Computed values

formula, space group, functional, remark, energy of mixing from ZnO and MnO in the F-43m structure [meV/atom]
Mn3O4Zn, P-43m, PBEsol+SOC, not the ground state; doubtful: it includes the strain energy of another functional's geometry, -18.66